Ba3Hf2TiP6 (C2/m) by DFT (PBEsol) => cell volume per atom 23 Å³/atom